First-principles data

Compound; Symmetry; Method; Mean distance from the Zn site to its 4 nearest neighbours [Å]
Ba2ZnIn3; Cm; r²SCAN; 2.942